Computed values

Calculations on interstitial H (charge -1; 4.2 Å into the orthorhombic Hf0.5Zr0.5O2 from the interface; nearest its centre are H at 0.0 Å, Zr at 1.9 Å and Hf at 2.0 Å) in a stack of orthorhombic Hf0.5Zr0.5O2(100) on amorphous SiO2 with PBEsol on HSE06 geometries (remark: atoms' shifts narrowly missed their lab check; one small model of the interface; the alloy is an ordered stand-in) yield an initial-state Zr 3d binding-energy shift caused by the defect (one atom 1.9 Å from the defect's centre) of -0.32 eV, an initial-state Hf 4f binding-energy shift caused by the defect (one atom 2.0 Å from the defect's centre) of -0.17 eV, an initial-state O 1s binding-energy shift caused by the defect (one atom 2.1 Å from the defect's centre) of -0.10 eV, an initial-state O 1s binding-energy shift caused by the defect (mean over 2 atoms 2.2 Å from the defect's centre) of -0.20 eV, an initial-state O 1s binding-energy shift caused by the defect (one atom 2.3 Å from the defect's centre, the lower in value of 2 sorts there) of -0.09 eV and an initial-state O 1s binding-energy shift caused by the defect (one atom 2.3 Å from the defect's centre, the higher in value of 2 sorts there) of 0.17 eV.